Simulation summary

## amorphous Si3N4 with 4.3 NH2/nm² and 4.3 NH/nm² vs amorphous SiO2 with 4.1 OH/nm², initial uptake of tricarbonyl(1,3-cyclohexadiene)ruthenium with no inhibitor, partial pressure of the precursor: 10 Pa
transition-state theory on ωB97M-V//r2SCAN+rVV10 (no better than guessing on published processes) results
remark: r2SCAN+rVV10 missed its lab check on sticking probabilities; first steps on ideal surfaces, not a film's selectivity; one patch of a glass that a learned potential made; the limits are for a further step that takes 1 s or no time; the slab has a lower form; this approach missed its lab check on selectivity; uptake on SiO2 may be too low
lower limit of log10 of the uptake rate on Si3N4 over that on SiO2 (150 °C): -10.3
lower limit of log10 of the uptake rate on Si3N4 over that on SiO2 (250 °C): -8.1
lower limit of log10 of the uptake rate on Si3N4 over that on SiO2 (350 °C): -6.7
upper limit of log10 of the uptake rate on Si3N4 over that on SiO2 (150 °C): -2.6
upper limit of log10 of the uptake rate on Si3N4 over that on SiO2 (250 °C): -2.0
upper limit of log10 of the uptake rate on Si3N4 over that on SiO2 (350 °C): -1.8